r2SCAN+rVV10 run on K3Rb2AuO2Te [P-4m2] (remark: doubtful: it includes the strain energy of another functional's geometry) finished: mixing enthalpy with respect to P4/mmm K5AuO2Te and P4/mmm Rb5AuO2Te = 10.94 meV atom⁻¹
r²SCAN run on TlCNS [Pbcm], (010) facet, 16.7 Å thick finished: calculated E_gap = 2.43 eV
mBEEF run on Mg2CdZnSe4 [Cm], (010) facet, 10.4 Å thick finished: VBM depth below vacuum = 6.46 eV
optB86b-vdW run on AuSb [Pnma] (remark: doubtful: it includes the strain energy of another functional's geometry) finished: E_f = -0.03 eV per atom
r²SCAN run on MgPd2Zn [P4/mmm], (110) surface, 8.3 Å film finished: mean nearest-neighbour distance = 2.627 Å, film thickness (nucleus to nucleus) = 6.640 Å, shortest nearest-neighbor distance = 2.568 Å
PBEsol run on K2BeGeCl6 [R3] finished: C44 = 3.95 GPa, Poisson's ratio (Hill) = 0.327, v_L (polycrystal) = 2.413 km/s, v_t (polycrystal) = 1.222 km/s, Debye temperature Θ_D from the average sound velocity = 132.2 K
optPBE-vdW run on Fe10Si, (100) slab, thickness ≈ 10 Å, Ni substituted for the outermost Fe finished: workfunction = 4.65 eV
r2SCAN+rVV10 run on YMn2B2 [I4/mmm], gallium-on-boron substitution, site fraction 1/10 finished: substitution energy = 0.62 eV
HSE06 run on Al2B3P4As [R3m], (11-20) facet, 6.9 Å thick finished: VBM depth below vacuum = 5.88 eV
PET-OMAD-S+D3(BJ) (machine-learned potential) run on SbAsTe3 [Pnma] (remark: without LO-TO splitting) finished: ω_max(Γ) = 205 cm^-1
LDA run on GaAlSeS [P3m1], 2D sheet, layer count 1 finished: reciprocal of the direction-averaged inverse hole effective mass = 0.240 m0
HSE12 run on Zr2Pt2GaAl [P-6m2] finished: average DOS within approximately ±0.4 eV of the Fermi level = 0.501 states/eV per atom
r2SCAN50 run on MoO3-II, silicon-on-oxygen substitution (site 3 of 3), site fraction 1/24 finished: calculated HOMO-LUMO gap = 0.000 eV
LDA run on IrB, (100) slab, thickness ≈ 8 Å, Pt substituted for the outermost Ir finished: workfunction = 5.42 eV
optB86b-vdW+U run on MnS [I-4m2], indium-on-manganese substitution, site fraction 1/16 finished: total magnetization of the cell = 4.014 μB, largest on-site spin moment = 4.449 μB
r²SCAN run on Pd4Au [Immm], neutral vacant palladium site (next to 1 Au and 11 Pd), cell size N_atoms = 35 finished: average DOS within approximately ±0.4 eV of the Fermi level = 1.432 states/eV per atom
HISS run on PbZnTe2, sheet (remark: doubtful) finished: E_vac − E_CBM = 3.94 eV
r²SCAN run on Ba2TiRuO6 [I4/mmm], neutral vacant oxygen site, cell size N_atoms = 30 finished: average outward breathing displacement of the defect's nearest neighbours = 0.130 Å, greatest distance moved by any host atom = 0.222 Å
HSE06 run on La3Rh9B2Ge [P-3m1], neutral vacant rhodium site (14-fold site), relative to the pure elements, supercell of 30 atoms (remark: doubtful: it includes the strain energy of another functional's geometry) finished: E_f = 1.38 eV
PET-MAD-S 1.6 (machine-learned potential) run on BaRuP [P4/nmm] finished: arithmetic mean of the Voigt and Reuss shear moduli = 19.41 GPa, Hill-averaged Young's modulus = 49.45 GPa, C11 = 126.8 GPa, C12 = 37.05 GPa, C13 = 10.26 GPa, C33 = 34.14 GPa
PBEsol+SOC run on Fe4Se3S3 [R32] (remark: doubtful: the cell and its end members may not have kept one structure) finished: mixing enthalpy with respect to R-3c Fe2Se3 and R-3c Fe2S3 = 15.62 meV atom⁻¹
r²SCAN run on Ta3Mo [Immm], (010) facet, 6.9 Å thick (remark: doubtful) finished: average DOS within approximately ±0.2 eV of the Fermi level = 1.170 states/eV per atom
r2SCAN+D3(BJ) run on TiVRuSn [F-43m] finished: volume = 15.7 A^3/atom
r²SCAN run on Mg2PdAu8 [C2/m], (110) facet, 7.8 Å thick finished: mean nearest-neighbour distance = 2.762 Å, film thickness (nucleus to nucleus) = 7.141 Å, shortest nearest-neighbor distance = 2.695 Å